With HSE06 on r²SCAN geometries, we obtain for an O atom (bonded to 1 Ga and 3 Zn; 2.62 Å from the defect) at an O vacancy holding one H (charge -1; as H on metal; the missing O was bonded to 1 In, 1 Ga and 2 Zn; nearest metals Ga at 1.7 Å, Zn at 2.0 Å, Zn at 2.4 Å, In at 3.1 Å and Ga at 3.2 Å) in InGaZnO4 (amorphous) (remark: such values missed their lab check; a learned potential made the glass; it may ionize in a larger cell; metals trap two of the electrons, and in HSE06 such forms are almost never as stable as charge +1; the sign means little, as η is near 1) a ¹⁷O QCC (C_Q) of -1.68 MHz.